DFT results

With PBEsol on HSE06 geometries, we obtain for a substitutional Pt impurity next to interstitial O in silicon (charge +1, spin 1/2, about Cs symmetry, nucleus: Si with 4 Si at 2.35 to 2.37 Å, 5.89 Å from the atom with the most spin, mean of 2 alike) (remark: probably depends on the cell's size; the isotropic part lacks core polarization) an isotropic part of the ²⁹Si hyperfine tensor of -4.17 MHz and an anisotropic HF interaction constant b for ²⁹Si (defined by A∥ = a + 2b) of -1.67 MHz.

With hybrid DFT (HSE06), we obtain for C on N's site next to P on Si's site in beta-Si3N4 [P63/m] (charge -1, spin 1/2, on the N site with 3 Si at a mean 1.74 Å, about Cs symmetry, nucleus: Si with 4 N at 1.68 to 1.74 Å, 3.0 Å from the atom with the most spin, mean of 2 alike) (remark: this charge is never the stable one; the isotropic part lacks core polarization) an isotropic part of the ²⁹Si hyperfine tensor of -89.8 MHz and an anisotropic HF interaction constant b for ²⁹Si (defined by A∥ = a + 2b) of -6.40 MHz.

With PBEsol on HSE06 geometries, we obtain for Al on Si's site next to interstitial Cu in alpha-quartz SiO2 [P3221] (charge -1, spin 1/2, about C2 symmetry, nucleus: Si with 4 O at 1.65 to 1.72 Å and 1 Cu at 2.30 Å, 2.3 Å from the atom with the most spin) (remark: this charge is never the stable one; the isotropic part lacks core polarization) an isotropic part of the ²⁹Si hyperfine tensor of -261 MHz and an anisotropic HF interaction constant b for ²⁹Si (defined by A∥ = a + 2b) of -16.9 MHz.

With PBEsol on HSE06 geometries, we obtain for F on C's site next to N on C's site in 4H-SiC [P63mc] (4H polytype, charge +1, spin 1/2, on the hexagonal site of C and the quasi-cubic site of C, about C1 symmetry, nucleus: Si with 3 C at 1.87 to 1.99 Å, 3.11 Å from the atom with the most spin) (remark: this charge is never the stable one; rough, as it's sensitive to the k-mesh; the isotropic part lacks core polarization) an isotropic part of the ²⁹Si hyperfine tensor of 16.5 MHz and an anisotropic HF interaction constant b for ²⁹Si (defined by A∥ = a + 2b) of -3.89 MHz.

Calculations on F on the O site next to interstitial H in sinoite (disilicon dinitride oxide) (charge -1, spin 1/2, about Cs symmetry, nucleus: Si with 1 H at 1.76 Å, 3 N at 1.79 to 1.81 Å, 1 F at 1.90 Å and 1 Si at 2.47 Å, with the most spin, mean of 2 alike) with r²SCAN on HSE06 geometries (remark: this charge is never the stable one; the isotropic part lacks core polarization) yield an isotropic part of the ²⁹Si hyperfine tensor of -283 MHz and an anisotropic HF interaction constant b for ²⁹Si (defined by A∥ = a + 2b) of -24.3 MHz.

With DD-PBE0 on HSE06 geometries, we obtain for a vacancy of Si in zinc-blende SiGe [F-43m] (an ordered alloy, charge -3, spin 1/2, about C2v symmetry, nucleus: Si with 4 Ge at 2.40 Å, 6.23 Å from the atom with the most spin, mean of 4 alike) (remark: the isotropic part lacks core polarization) an isotropic part of the ²⁹Si hyperfine tensor of -7.26 MHz and an anisotropic HF interaction constant b for ²⁹Si (defined by A∥ = a + 2b) of -0.97 MHz.